Computed values

Q: What does PBEsol+DMFT give for ordered Hf0.5Zr0.5Fe2 (space group F-43m) (at the lattice parameters of HfFe4Pd)?
A: The highest long-lived on-site d-electron moment in the paramagnetic (PM) phase is 0.757 Bohr magnetons, the maximum equal-time d-shell moment is 1.948 Bohr magnetons and the quasiparticle mass enhancement 1/Z is 1.904.

Task: estimate the LDA+SOC result for Ni3AuAl2 (space group P6/mmm) (at the lattice parameters of Ni3AuIn2) (remark: doubtful).
Answer: magnetic moment per atom 0.00 μB per atom

Q: What does r²SCAN give for Ca2Pb2SbPAs2 (space group P1)?
A: The mass density is 5.274 g/cm³, the average nearest-neighbor distance is 2.761 Å, the a-axis length is 6.981 Å, the unit cell dimension b is 7.214 Å, the lattice constant c is 9.968 Å and the average Ca-site bond length (4 nearest neighbors) is 3.010 Å.

Task: estimate the r2SCAN-L result for L12 Pt3Sn ([111] axis strained uniaxially by +1%).
Answer: density of states within about 0.2 eV of the Fermi energy 0.303 states/eV per atom, average band velocity magnitude at EF 2.916 10⁵ m/s, E_strain 0.886 meV per atom and tension-positive uniaxial stress 1.774 GPa

Q: What does SevenNet-0 (machine-learned potential) give for MgPt5Al4 (space group P4/mmm)?
A: The second-order elastic constant C11 is 156.4 GPa, the second-order elastic constant C12 is 156.8 GPa, the second-order elastic constant C13 is 178.6 GPa, the second-order elastic constant C33 is 208.9 GPa and the second-order elastic constant C44 is 25.82 GPa.

Task: estimate the r²SCAN result for SnGe4Se3Te2 (space group I4mm) (-2% biaxial strain parallel to (110)) (remark: doubtful: the gap is so narrow that the bands may be inverted).
Answer: electron effective mass m* 0.14 m_e

Task: estimate the r²SCAN result for Cd2SnGeAs4 (space group Ama2).
Answer: calculated Eg 0.00 eV

Q: What does r²SCAN give for Pt2Ni3 (space group I4/mmm)?
A: The second-order elastic constant C13 is 192.2 GPa, the second-order elastic constant C33 is 262.5 GPa, the second-order elastic constant C44 is 137.6 GPa, the highest spin moment of any atom is 0.934 Bohr magnetons, the isotropic Poisson ratio (VRH) is 0.319 and the vL (polycrystal) is 4.880 km/s.

Q: What does HSE give for InAl3SbAs3 (space group P1)?
A: The calculated minimum direct band gap is 1.530 eV.

Q: What does LDA give for SrMnSn3 (space group Pm-3m) (on the lattice of SrMnGa3)?
A: The magnetic moment per atom is 0.30 μB per atom.

Q: What does GGA-PBEsol give for Ba2GaTaO6 (space group Fm-3m)?
A: The isotropic Poisson ratio (VRH) is 0.273, the vL (polycrystal) is 6.036 km/s, the speed of sound (shear waves, polycrystal) is 3.373 km/s and the θD from elastic constants is 475.9 K.

Task: estimate the GGA-PBEsol result for MnHg3Se4 (space group P-43m) ((111)-plane biaxial strain: +1%, cell clamped out of plane).
Answer: magnetic moment per atom 0.62 μB per atom